A Cl atom (bonded to Ta) of intact adsorbed TaCl5 on clean Co(0001) surface (θ = 1.19 nm⁻²) was studied in r²SCAN on r²SCAN+rVV10 geometries, where its Bader charge of Cl (ground state) equals -0.56 e.